Within DFT-PBEsol, a two-dimensional crystal of Si₇C (remark: doubtful: the cell and its end members may not have kept one structure) is found to have a mixing energy relative to isostructural C and Si sheets of 168.8 meV atom⁻¹.